Crystal & System & Method & Remark & Result \\
\hline
a-SiO$_{2}$ slab with 4.1 surface OH per nm² & reaction O-[C3H9Si]* + Hf(OiPr)4 → O-Hf(OiPr)3* + [C3H9Si]OiPr (Hf(OiPr)4 = tetraisopropoxohafnium) at a full inhibitor layer of (dimethylamino)trimethylsilane (bound by SiMe3(NMe2) + H* → SiC3H9* + C2H7N; 2.8 per nm²), 1.45 nm² cell, gas at 10 Pa & transition-state theory on r2SCAN+rVV10 & not checked against measurements; an unconfirmed saddle; one patch of a glass that a learned potential made; the separated products may be too high; the slab has a lower form; with estimated vibrations & log10 of the net rate per site in s⁻¹, ignoring competing reactions (150 °C) -22.1; log10 of the net rate per site in s⁻¹, ignoring competing reactions (250 °C) -19.1; log10 of the net rate per site in s⁻¹, ignoring competing reactions (350 °C) -17.1 \\
amorphous Al2O3 with 7.2 OH per nm² & reaction [C3H7O]* + Mo(CO)6 → [C3H7O]Mo(CO)5* + CO at a full inhibitor layer of isopropanol (bound by iPrOH + OH* → C3H7O* + H2O; 3.6 per nm²), less one molecule per cell,, 1.11 nm² cell, gas at 10 Pa & transition-state theory on rev-vdW-DF2//r2SCAN+rVV10 & not checked against measurements; one patch of a glass that a learned potential made; the slab has a lower form; with estimated vibrations & log10 of the net rate per site in s⁻¹, ignoring competing reactions (150 °C) -11.7; log10 of the net rate per site in s⁻¹, ignoring competing reactions (250 °C) -9.5; log10 of the net rate per site in s⁻¹, ignoring competing reactions (350 °C) -8.0 \\
β-Si3N4(0001) with 6.0 OH and 6.0 NH per nm², carrying the product of Mo(CO)6 → Mo(CO)5* + CO & reaction Mo(CO)5* + H2 → Mo(CO)5(H2) (which leaves the surface), 1.50 nm² cell, gas at 10 Pa & transition-state theory on r2SCAN+rVV10 & not checked against measurements; the saddle may be that of another motion; the slab has a lower form & log10 of the net rate per site in s⁻¹, ignoring competing reactions (150 °C) -2.8; log10 of the net rate per site in s⁻¹, ignoring competing reactions (250 °C) -1.4; log10 of the net rate per site in s⁻¹, ignoring competing reactions (350 °C) -0.4; log10 of the net rate per site in s⁻¹, ignoring competing reactions (450 °C) 0.3 \\
bare W(110) & reaction Mo(CO)6 → Mo(CO)5* + CO* at a full inhibitor layer of butyltrihydroxysilane (bound by Si(nBu)(OH)3 → SiC4H11O3* + ½ H2; 5.4 per nm²), 1.48 nm² cell, gas at 10 Pa & transition-state theory on optB88-vdW//r2SCAN+rVV10 & not checked against measurements; a structure isn't fully relaxed; from a constrained structure, not a true saddle; the final products' energy is unknown; the inhibitors move aside, over an unknown barrier; with estimated vibrations & log10 of the net rate per site in s⁻¹, ignoring competing reactions (150 °C) -98.8; log10 of the net rate per site in s⁻¹, ignoring competing reactions (250 °C) -80.4; log10 of the net rate per site in s⁻¹, ignoring competing reactions (350 °C) -67.9 \\